Within r2SCAN+rVV10, the (001) As3SbSe6 surface (P21/m) (Se termination above AsSe, from the bulk band edges) is found to have an ionisation energy of 5.01 eV.